Within DFT (PBEsol), TiGe$_{3}$ (space group No. 221) is found to have a net spin moment of 0.00 μB/atom. Within r2SCAN meta-GGA, CaB$_{6}$ (space group No. 221) is found to have a net spin moment of 0.00 μB/atom. Al$_{2}$NiZr$_{3}$N (space group No. 227) was studied in r2SCAN meta-GGA, where its net spin moment equals 0.00 μB/atom. KSbP$_{2}$S$_{6}$ (space group No. 4) was studied in r2SCAN+rVV10, where its net spin moment equals 0.00 μB/atom. Within r2SCAN meta-GGA, Be$_{2}$PN$_{3}$ (space group No. 36) is found to have a net spin moment of 0.00 μB/atom. Ca2C3 (space group I-43d) was studied in r2SCAN meta-GGA, where its net spin moment equals 0.00 μB/atom. ReV$_{2}$H (space group No. 119) was studied in r2SCAN meta-GGA, where its net spin moment equals 0.00 μB/atom. Ge$_{4}$SeS$_{7}$ (space group No. 9) was studied in optB86b-vdW, where its net spin moment equals 0.00 μB/atom.